HSE06 gives Hf2NiAg3 (space group P4mm) a magnetic moment of 0.07 μB/atom.
r2SCAN predicts that a SnCdPb3S5(11-20) slab (space group No. 160) (4.1 Å film) has a VBM depth below vacuum of 5.11 eV.
HSE06 gives a vanadium-for-Ge substitution in chalcopyrite cadmium germanium phosphide (1 in 8) a calculated widest gap in the density of states around EF of 0.960 eV, a calculated gap between the highest occupied and lowest unoccupied levels of 0.960 eV, a net magnetic moment of the simulation cell (spin only) of 1 Bohr magnetons and a maximum spin magnetic moment on a single atom of 1.149 Bohr magnetons. As measured, undoped CdGeP2 (chalcopyrite, I-42d) has a band gap of 1.72 eV.
LDA predicts that an O-for-N substitution (ON) (site 2 of 4) in Al2Ga3InN6 (space group No. 25) (1 in 12) (remark: doubtful: it includes the strain energy of another functional's geometry) has a substitution energy E_sub of -1.39 eV.
rMS-RPBEl predicts that an Au-for-Pd substitution (AuPd) (10-fold site) in Pd6Ca2Sb (space group No. 12) (1 in 24) has a DOS within ~0.4 eV of EF of 0.459 states/eV per atom.
r2SCAN gives ZnMgSr (space group No. 187) a DOS within ~0.4 eV of EF of 0.707 states/eV per atom.
PBEsol gives Cs2K2Na4TeSe3 (space group Pm) a hole conductivity effective mass (directional harmonic mean) of 1.087 m0 and a mixing energy relative to CsKNa2Te2 and CsKNa2Se2 in the P21/m structure of 10.09 meV per atom.
LDA predicts that an Al4Cu(10-11) slab (space group No. 166) (9.7 Å film) has a work function Φ of 4.32 eV.
r2SCAN+D3(BJ)-ATM gives a BeMgSe2(010) slab (space group No. 8) (9.6 Å film) an electron affinity (EA) of 3.00 eV.
PBEsol predicts that a SnAu5Y6(010) slab (space group No. 65) (15.2 Å film) has a DOS within ~0.2 eV of EF of 0.618 states/eV per atom.
PBEsol gives Ga2Pt3Mg2 (space group No. 166) a DOS within ~0.4 eV of EF of 0.233 states/eV per atom.
r2SCAN gives Mo3Ti2 (space group No. 166) a volume of 15.7 A^3/atom.
HSE06 predicts that CuScSe2 (space group No. 10) has a calculated widest gap in the density of states around EF of 1.047 eV and a calculated gap between the highest occupied and lowest unoccupied levels of 1.047 eV.
vdW-DF-C09 gives lithium tungsten oxide(IV) a calculated Eg (direct) of 3.802 eV.
TM predicts that Pd3Al (space group P4/mbm) has a calculated band gap Eg of 0.00 eV.
LDA+SOC gives Ru2MgCaO6 (space group No. 149) (remark: not the ground state) a DOS within ~0.4 eV of EF of 0.571 states/eV per atom and a maximum spin magnetic moment on a single atom of 0.018 Bohr magnetons.
PET-OMAD-S (machine-learned potential) predicts that a Sn-for-Ga substitution (SnGa) in Ga2Mo2C (space group No. 194) (1 in 16) has a substitution energy E_sub of 0.23 eV.
PBEsol predicts that ordered In0.2Ga0.4Al0.4Sb (space group No. 8) has a formation energy per atom of -0.10 eV atom⁻¹.
PBEsol gives an Al4Pt2Ti(11-20) slab (space group No. 166) (10.7 Å film) a magnetic moment of 0.00 μB/atom.
r2SCAN predicts that a neutral Co monovacancy (VCo) in CoMgB (space group No. 129) (24-atom cell, from the pure elements) has a defect formation enthalpy ΔHf of 2.53 eV.
vdW-DF-cx gives a Pb-for-Sn substitution (PbSn) in SnAlGa5 (space group No. 123) (1 in 4) a DOS within ~0.4 eV of EF of 0.394 states/eV per atom.
PET-OMat-S (machine-learned potential) predicts that Cu5Al3Pt4Ta2Ti2 (space group No. 42) (remark: doubtful: the cell and its end members may not have kept one structure) has a mixing energy relative to TiTaPt2Al4 and TiTaPt2Cu4 in the Pmm2 structure of -12.05 meV per atom.
SCAN+rVV10 predicts that Al2ZnHf (space group No. 123) has a DOS within ~0.4 eV of EF of 0.254 states/eV per atom.
r2SCAN+SOC gives Pt substituting for Pd (site 1 of 3) in Pd3Ni5Ge4 (space group Pm) (1 in 6) (remark: doubtful: it includes the strain energy of another functional's geometry) a substitution energy E_sub of 0.15 eV.